Simulation summary

| formula | system | functional | effective coordination number of O | average first-shell bond length of O [Å] |
|---|---|---|---|---|
| charge-compensated Ga-doped Hf$_{0.75}$Zr$_{0.25}$O$_2$, space group Pbcn (No. 60), 12.5% cation-site doping, 3.12% of O sites vacant | stress-free, one quasi-random Hf21Zr7Ga4O62 cell | r2SCAN+rVV10 | 2.9 | 2.060 |
| polar orthorhombic Hf$_{0.5}$Zr$_{0.5}$O$_2$ (space group 29) with a cation-site Ce fraction of 12.5% | clamped to the polar phase's (001) plane at 0% biaxial strain, in its own lowest orientation, one quasi-random Hf14Zr14Ce4O64 cell | r2SCAN+rVV10 | 3.4 | 2.153 |